Calculated properties

A Zr–Cl defect pair (Zr_Al–Cl_O) in α-aluminum oxide (R-3c, No. 167) (charge +1, spin 1/2, about C1 symmetry, nucleus: Al with 6 O at 1.80 to 1.99 Å, 3.18 Å from the atom with the most spin) was studied in DD-PBE0 on HSE06 geometries (remark: the isotropic part lacks core polarization), where its ²⁷Al Fermi contact coupling A_iso equals 14.5 MHz and its ²⁷Al anisotropic hyperfine constant b (A∥ = a + 2b) equals 0.80 MHz.
O on N's site next to Ti on Al's site in wurtzite AlN (P63mc) (charge 0, spin 1, about Cs symmetry, nucleus: Al with 3 N at 1.85 to 1.88 Å and 1 O at 1.86 Å, 3.18 Å from the atom with the most spin, mean of 2 alike) was studied in HSE06 hybrid DFT (remark: the isotropic part lacks core polarization), where its ²⁷Al Fermi contact coupling A_iso equals 2.87 MHz and its ²⁷Al anisotropic hyperfine constant b (A∥ = a + 2b) equals 0.47 MHz.